Q: What does DD-RSH-CAM give for As incorporated on the O sublattice in magnesium oxide?
A: The distance from the As atom to its nearest neighbour, O (charge +5) is 1.72 Å, the displacement of the As atom from the lattice site (charge +5) is 1.46 Å, the distance from the As atom to its nearest neighbour, O (charge +3) is 1.81 Å, the displacement of the As atom from the lattice site (charge +3) is 1.47 Å, the distance from the As atom to its nearest neighbour, Mg (charge +1) is 2.38 Å and the displacement of the As atom from the lattice site (charge +1) is 0.00 Å.

Q: What does r²SCAN give for I on Te's site at the coherent twin boundary on (111) in ZnTe (F-43m) (a rotation twin, charge +1)?
A: The Bader charge of I (on the site nearest the fault plane) is -0.48 e, the distance from I to its nearest atom (on the site nearest the fault plane) is 2.886 Å, the Bader charge of I (far from the fault) is -0.48 e and the distance from I to its nearest atom (far from the fault) is 2.888 Å.

Q: What does LAK on r2SCAN geometries give for an O atom (bonded to 1 In, 1 Ga and 1 Zn at 1.84 to 2.12 Å) (the higher in coupling of 2 such) in amorphous 2:1:1 indium-gallium-zinc oxide (defect-free, melt-quenched sample 5) (remark: such values missed their lab check; a learned potential made the glass)?
A: The quadrupole coupling C_Q of ¹⁷O is 5.30 MHz.

Q: What does DD-r2SCAN give for Se incorporated on the O sublattice in cubic indium(III) oxide (minimum-energy configuration at every charge state) (remark: not checked against measurements)?
A: The lowest principal value of the elastic dipole (positive if it expands the crystal) (charge +2, Fermi level at the valence band top) is 14.1 eV, the middle principal value of the elastic dipole (positive if it expands the crystal) (charge +2, Fermi level at the valence band top) is 19.0 eV and the highest principal value of the elastic dipole (positive if it expands the crystal) (charge +2, Fermi level at the valence band top) is 28.6 eV.

Task: estimate the HSE06 result for Si_In near the a-HfO2/a-In2O3 interface (d_int = 3.1 Å (in a-In2O3, from interface #1)) (remark: one site in one model; shallow levels aren't counted; includes a wider rearrangement of the stack).
Answer: stable charge with the Fermi level at the VBM of amorphous In2O3 3 e and stable charge with the Fermi level at the CBM of amorphous In2O3 1 e

Task: estimate the r2SCAN+rVV10 result for Sn-substituted perovskite BaTiO3 (4 Sn on Ti sites per 8 formula units) (one quasi-random cell, stress-free, space group Cc) (remark: not checked against measurements).
Answer: mean bond length of Ba 2.873 Å, shortest bond of Ba 2.808 Å, effective coordination number of Ba 12.0, largest displacement of Ba from its ideal site 0.07 Å, mean bond length of Ti 1.952 Å and shortest bond of Ti 1.838 Å

Q: What does r2SCAN ΔSCF on r2SCAN+rVV10 geometries give for a C atom (bonded to 3 H and C; one of 3 alike) of intact adsorbed NEt3 on amorphous HfO2 with 6.7 OH per nm² (coverage 0.84 per nm²) (remark: not checked against measurements; one small patch, and a learned potential made the glass)?
A: The core-level C 1s binding-energy shift (relative to C bonded to 3 H and C in gaseous NEt3) is -0.74 eV, the initial-state part of the C 1s shift (relative to C bonded to 3 H and C in gaseous NEt3) is 0.37 eV and the final-state (screening) part of the C 1s shift (relative to C bonded to 3 H and C in gaseous NEt3) is -1.11 eV.

Q: What does optB88-vdW//rev-vdW-DF2 give for the reaction chd* → cyclo[CH2CHCHCHCHCH]* + H* on Si-terminated tetragonal MoSi2(112) (chd: 1,3-cyclohexadiene) (remark: the same calculation in rev-vdW-DF2 missed its lab check)?
A: The activation barrier from the adsorbed reactant is 1.41 eV and the energy of the transition state relative to the gas-phase reactant is -0.60 eV.

Task: estimate the r²SCAN result for an In atom (neighbours O at 2.15, 2.16, 2.17, 2.30 and 2.31 Å; H at 1.85 Å; nearest metal Ga at 3.12 Å; 1.85 Å from the defect) at an O vacancy holding two H (charge 0; as two H on metals; the missing O was bonded to 4 In; nearest metals In at 2.1 Å, In at 2.2 Å, In at 2.6 Å, In at 2.6 Å and In at 3.3 Å) in amorphous 4:2:3 indium-gallium-zinc oxide (remark: not checked against measurements; a learned potential made the glass; with the core hole its sign may differ).
Answer: initial-state In 1s binding-energy shift (relative to its element's mean in the defect-free film) 0.23 eV and initial-state In 1s binding-energy shift (relative to the same atom without the defect) 0.23 eV

Task: estimate the rev-vdW-DF2 result for Sc incorporated at one Si lattice site in the surface plane of NiSi(111) with mixed Ni–Si termination (lattice parameters b < a < c).
Answer: height of Sc above the clean surface's top atoms 0.35 Å, displacement of Sc from the lattice site 0.48 Å, distance from Sc to the nearest Ni 2.54 Å, distance from Sc to the nearest Si 2.82 Å, Bader charge of Sc 1.40 e and largest displacement of a host atom 0.22 Å

Q: What does r2SCAN+rVV10 give for one HCl molecule in hydrogenated a-Si containing 10 atomic percent hydrogen (represented by H12Si108) (at one cell's bottleneck, in a ring of 11 Si atoms, centred 1.25 Å from the nearest atom of the undisturbed glass, closest contact H to H 1.99 Å, at the transition state) (remark: a learned potential made the glass; for the intact gas, which may also react with the glass)?
A: The Bader charge of the molecule is -0.12 e, the bond length in the molecule is 1.311 Å, the largest displacement of an atom of the glass is 1.11 Å and the strain energy of the glass is 1.19 eV.

Q: What does PBEsol give for In interstitial migration in ordered Hf0.5Zr0.5O2 (Pc, #7) (an ordered alloy, path: the lowest for long-range travel along one line, charge +1) (remark: not checked against measurements)?
A: The migration barrier is 1.41 eV.

Task: estimate the rev-vdW-DF2 result for the reaction cyclo[CH(Si)CHCHCHCH]* → (Cp)* + Si* on Si-terminated ZrSi2(021) (axes c < a < b) (remark: not checked against measurements).
Answer: reaction energy (each species adsorbed separately) -0.18 eV

Task: estimate the ωB97M-V//ωB97X-D3(BJ) result for gaseous Zn(iBu) (name: isobutylzinc) (remark: not checked against measurements).
Answer: vertical ionization energy 6.89 eV, adiabatic ionization energy 6.74 eV, vertical electron affinity 0.68 eV, adiabatic electron affinity 0.79 eV and anion vertical detachment energy 0.88 eV

Q: What does r2SCAN+rVV10//rev-vdW-DF2 give for scission of HCO* into CO* and H* on the (100) face of the δ phase of Ni2Si terminated by Ni (axes b < a < c) (remark: not checked against measurements)?
A: The reaction energy (each species adsorbed separately) is -0.79 eV.

Task: estimate the optB88-vdW//r2SCAN+rVV10 result for the reaction Hf(MeCp)2Me(OMe) → Hf(MeCp)2(OMe)* + Me* (Hf(MeCp)2Me(OMe) = methoxo(methyl)bis(methylcyclopentadienyl)hafnium) on Cu2O(100) with a bridging OH density of 5.6 nm⁻², as a model of the native oxide on Cu (lateral cell area: 1.43 nm²) (remark: r2SCAN+rVV10 missed its lab check on barriers).
Answer: activation barrier (from the adsorbed state) 1.22 eV and transition-state energy (relative to the separated reactants) -0.02 eV